{"formula": "CH3CH2CH2 adsorbed on the Rh(111) surface", "xc": "rev-vdW-DF2", "shortest bond from adsorbate C to surface Rh [Å]": 2.12, "shortest bond from adsorbate H to surface Rh [Å]": 1.89, "C-H bond length within the adsorbate [Å]": 1.16, "C-C bond length within the adsorbate [Å]": 1.52}